Computed values

* H-doped cubic SrTiO3 (Pm-3m) with 2.08% of the O sites substituted (1.0×10²¹ cm⁻³), periodic dopants in the neutral charge state, lattice vectors of the r2SCAN-relaxed undoped host, spin-orbit effects omitted: HSE06 on r²SCAN geometries (remark: not checked against measurements) Fermi level relative to the conduction band minimum in the rigid-band model of the undoped host with the same number of electrons 0.167 eV, Fermi-level density of states N(EF) for the same number of electrons in rigid host bands 1.1e+22 per eV per cm³
* rutile GeO2 (P42/mnm) with Sb on 6.25% of the Ge sites (2.2×10²¹ cm⁻³), periodic array of neutral dopants, at the undoped r2SCAN lattice, no spin-orbit coupling: LAK on r²SCAN geometries (remark: not checked against measurements) Fermi energy measured from the bottom of the conduction band 1.471 eV
* Zn2SnO4 (P4122), with 12.5% of Zn replaced by In (3.1 × 10^21 cm^-3), periodic supercell, dopant charge state q = 0, site next to 4 O, undoped r2SCAN cell parameters, site point group 2, SOC not included: LAK on r²SCAN geometries (remark: not checked against measurements; another form is close in energy, and other methods may prefer it) Fermi energy measured from the bottom of the conduction band in the dopant-free host with as many added electrons and a uniform neutralizing background 1.916 eV
* MgZnO2 (Pmc21) with In on 12.5% of the Zn sites (2.6×10²¹ cm⁻³), ordered alloy, periodic array of neutral dopants, at the undoped r2SCAN lattice, no spin-orbit coupling: LAK on r²SCAN geometries (remark: not checked against measurements) Fermi energy measured from the bottom of the conduction band in the dopant-free host with as many added electrons and a uniform neutralizing background 1.561 eV